Simulation summary

HISS gives Pd4Pt4Si3Ge (I4mm) a calculated energy band gap of 0.00 eV.
DFT-HSE06 gives tetragonal CuTa₂Sb₃ (P4̄m2) a calculated energy band gap of 0.00 eV.
AK13 predicts that SrBiCuS2Se (Cmcm) (on the lattice of SrYCuS2Se) has a calculated energy band gap of 1.99 eV.
r²SCAN-L gives tetragonal Pd₂Ge (P4/nmm) a calculated energy band gap of 0.00 eV.